Computed values

a free-standing (110) film of 6 cation layers cut from tetragonal (P42/nmc) ZrO2, indexed on a 3.6 × 3.6 × 5.2 Å cell, with 2 H2O taken up on each face per 26 Å² cell / r²SCAN+rVV10 (remark: not checked against measurements; sensitive to the arrangement of H; the k-mesh can miss a band edge) / electron affinity (from the bulk band edge, mean of both faces) 1.52 eV
unsupported 8-cation-layer (011) slab cleaved from ferroelectric o-HfO2 (Pca21), polar axis c, in-plane lattice relaxed, with areas as cut, with 1 × (OH⁻ added on the positive face and H⁺ added on the negative face) per 37 Å² cell / HSE06 on r²SCAN+rVV10 geometries (remark: not checked against measurements; sensitive to the arrangement of H; the k-mesh can miss a band edge) / electron affinity (from the bulk band edge, polarization's positive face) 2.03 eV / electron affinity (from the bulk band edge, polarization's negative face) 0.86 eV
slab model of the monoclinic Hf0.5Zr0.5O2 (011) surface (P21/c, free-standing, 8 cation layers), strained +1.5% along both in-plane axes, Hf and Zr on alternating atomic planes, nothing adsorbed / r²SCAN+rVV10 (remark: not checked against measurements; the k-mesh can miss a band edge) / electron affinity (from the bulk band edge, face with the higher vacuum level) 2.01 eV / electron affinity (from the bulk band edge, face with the lower vacuum level) 1.97 eV